Simulation summary

clean Al(111) surface after uptake of 7.3 Cl atoms/nm², 0.83 nm^2 surface supercell | r²SCAN+rVV10 (remark: a rebuilt layer, which a real surface needn't reach; from a provisional projection) | initial-state average ICOHP of the back bonds to Al left unbroken, for surface Al that gains 1 added Cl neighbors -1.94 eV | mean ICOHP of the intact Al–Al back bonds after modification, for surface Al bonded to 1 added Cl -1.96 eV